CdZn4S4Te [R3m]; PET-MAD-S 1.6 (machine-learned potential); shear modulus (VRH average) 26.86 GPa; Young's modulus E in the Hill approximation 70.67 GPa; elastic tensor component C11 99.83 GPa; elastic tensor component C12 47.08 GPa; elastic tensor component C13 39.63 GPa; elastic tensor component C33 122.8 GPa
ordered Cd₀.₂Hg₀.₈Te [I4̄m2]; PET-MAD-S 1.6 (machine-learned potential); shear modulus (VRH average) 8.89 GPa; Young's modulus E in the Hill approximation 24.72 GPa; elastic tensor component C11 54.80 GPa; elastic tensor component C12 23.21 GPa; elastic tensor component C13 35.15 GPa; elastic tensor component C33 43.31 GPa [measured: Cd0.2Hg0.8Te (alloy, F-43m): Young's modulus = 48.1 GPa (single crystal, (111) face, Bridgman-grown)]
stannite-type Cu₂HgGeTe₄; SevenNet-0 (machine-learned potential); shear modulus (VRH average) 11.59 GPa; Young's modulus E in the Hill approximation 32.30 GPa; elastic tensor component C11 62.82 GPa; elastic tensor component C12 47.07 GPa; elastic tensor component C13 45.57 GPa; elastic tensor component C33 56.62 GPa
In₂Al₂PBi₃ [R3m]; PET-OMAD-S (machine-learned potential); shear modulus (VRH average) 15.06 GPa; Young's modulus E in the Hill approximation 40.35 GPa; elastic tensor component C11 59.59 GPa; elastic tensor component C12 30.75 GPa; elastic tensor component C13 30.06 GPa; elastic tensor component C33 79.34 GPa
MgHg3Se4 [P-43m]; PBEsol; shear modulus (VRH average) 13.99 GPa; Young's modulus E in the Hill approximation 38.39 GPa; highest Gamma-point phonon wavenumber of the calculated cell 268.1 1/cm; enthalpy of mixing ΔH_mix from the F4̄3m end members MgSe and HgSe 13.00 meV/atom; isotropic Poisson ratio (VRH) 0.372; speed of sound (longitudinal, polycrystalline) 3.151 km/s
CsCl-type cesium iodide [Pm3̄m], at 2 GPa; PBEsol; shear modulus (VRH average) 12.44 GPa; Young's modulus E in the Hill approximation 31.54 GPa; elastic tensor component C11 35.81 GPa; elastic tensor component C12 16.01 GPa; elastic tensor component C44 14.50 GPa [measured: CsI (CsCl type, Pm-3m) at ambient pressure: shear modulus = 7.3 GPa, C11 = 24.5 GPa (single crystal, 298 K), C12 = 6.61 GPa (single crystal, 298 K, adiabatic), C44 = 6.3 GPa (single crystal, 298 K); CsI (Pm-3m) at ambient pressure: Young's modulus = 18 GPa]
Ra₂ScBiO₆ [Fm3̄m]; PBEsol; shear modulus (VRH average) 83.84 GPa; Young's modulus E in the Hill approximation 207.6 GPa; isotropic Poisson ratio (VRH) 0.238; speed of sound (longitudinal, polycrystalline) 5.242 km/s; polycrystalline shear wave velocity 3.073 km/s
HfTi5W2Zn4 [I4/mmm]; PET-OMat-S (machine-learned potential); shear modulus (VRH average) 50.33 GPa; Young's modulus E in the Hill approximation 133.1 GPa; elastic tensor component C11 224.8 GPa; elastic tensor component C12 66.46 GPa; elastic tensor component C13 97.45 GPa; elastic tensor component C33 155.2 GPa
Cs2KRbSeS [I212121]; PET-MAD-S 1.6+D3(BJ) (machine-learned potential); shear modulus (VRH average) 5.12 GPa; Young's modulus E in the Hill approximation 13.91 GPa; highest Gamma-point phonon wavenumber of the calculated cell 162.0 1/cm; enthalpy of mixing ΔH_mix from the P4̄m2 end members Cs₂KRbS₂ and Cs₂KRbSe₂ 2.613 meV/atom; isotropic Poisson ratio (VRH) 0.357; speed of sound (longitudinal, polycrystalline) 2.657 km/s
Hg₃SSe₂ [I4̄m2]; PBEsol; shear modulus (VRH average) 14.58 GPa; Young's modulus E in the Hill approximation 40.15 GPa; elastic tensor component C11 80.17 GPa; elastic tensor component C12 33.98 GPa; elastic tensor component C13 48.91 GPa; elastic tensor component C33 63.94 GPa
Ni₄InGe₃ [Im3̄m]; PET-OMat-S (machine-learned potential); shear modulus (VRH average) 13.18 GPa; Young's modulus E in the Hill approximation 38.17 GPa; elastic tensor component C11 137.2 GPa; elastic tensor component C12 115.8 GPa; elastic tensor component C44 15.13 GPa; isotropic Poisson ratio (VRH) 0.448
Zr₆CuAg [Pm3̄]; MACE-MPA-0 (machine-learned potential); shear modulus (VRH average) 37.77 GPa; Young's modulus E in the Hill approximation 102.1 GPa; elastic tensor component C11 182.5 GPa; elastic tensor component C12 80.83 GPa; elastic tensor component C44 30.92 GPa; isotropic Poisson ratio (VRH) 0.352
wurtzite indium phosphide; r2SCAN; shear modulus (VRH average) 34.26 GPa; Young's modulus E in the Hill approximation 87.88 GPa; energy difference ΔE with respect to the zincblende phase 5.06 meV/atom; isotropic Poisson ratio (VRH) 0.283; calculated Vickers hardness (empirical relation) 5.173 GPa [measured: InP (F-43m): shear modulus = 33 GPa, Young's modulus = 89 GPa, Poisson's ratio = 0.36, microindentation hardness = 540 kgf/mm²]
RbYO2 [P63/mmc]; PBEsol; shear modulus (VRH average) 49.03 GPa; Young's modulus E in the Hill approximation 123.9 GPa; elastic tensor component C11 192.8 GPa; elastic tensor component C12 57.83 GPa; elastic tensor component C13 34.74 GPa
AgTaPt₂ [Pmm2]; EAM (force field); shear modulus (VRH average) 29.48 GPa; Young's modulus E in the Hill approximation 81.38 GPa; isotropic Poisson ratio (VRH) 0.380; speed of sound (longitudinal, polycrystalline) 2.989 km/s; polycrystalline shear wave velocity 1.314 km/s; Debye temperature (elastic) 173.4 K
lanthanum aluminate [Imma]; PBEsol; shear modulus (VRH average) 97.95 GPa; Young's modulus E in the Hill approximation 251.9 GPa; isotropic Poisson ratio (VRH) 0.286; speed of sound (longitudinal, polycrystalline) 7.046 km/s; polycrystalline shear wave velocity 3.857 km/s